cobalt bromide (CoBr2), two-dimensional (2D) nanosheet
functional: PBEsol
frequency of the lowest Γ-point optical mode (negative values denote imaginary frequencies): 94.17 cm⁻¹

KSn2Cl5 (space group I4/mcm, tetragonal), at 4 GPa
functional: r²SCAN
frequency of the lowest Γ-point optical mode (negative values denote imaginary frequencies): 48.92 cm⁻¹
average ε∞: 4.638
polarization-averaged long-wavelength refractive index: 2.154

BaMgSe2 (space group R-3m, rhombohedral), at 2 GPa
functional: PBE+D4
remark: doubtful
frequency of the lowest Γ-point optical mode (negative values denote imaginary frequencies): 101.6 cm⁻¹

MgZnSe2 (space group P3m1, trigonal)
functional: PBE
frequency of the lowest Γ-point optical mode (negative values denote imaginary frequencies): 37.63 cm⁻¹
average ε∞: 5.829
polarization-averaged long-wavelength refractive index: 2.414

α-cristobalite germania, +1.2% biaxial strain in the (001) plane
functional: LDA
frequency of the lowest Γ-point optical mode (negative values denote imaginary frequencies): 75.90 cm⁻¹

MoIrSi (space group F-43m)
functional: optB88-vdW
frequency of the lowest Γ-point optical mode (negative values denote imaginary frequencies): 238.4 cm⁻¹

antiferrodistortive STO
functional: PBEsol
remark: doubtful
frequency of the lowest Γ-point optical mode (negative values denote imaginary frequencies): -66.13 cm⁻¹

ZrPdS4 (space group P2/m)
functional: rVV10
frequency of the lowest Γ-point optical mode (negative values denote imaginary frequencies): -83.43 cm⁻¹